Calculated properties

K₂Sn₄Se₅S₃ (P1, no. 1)
functional: LC-ωPBE
remark: doubtful: it includes the strain energy of another functional's geometry
ΔE_mix vs. Cm KSn₂Se₄ and Cm KSn₂S₄: 4.55 meV/atom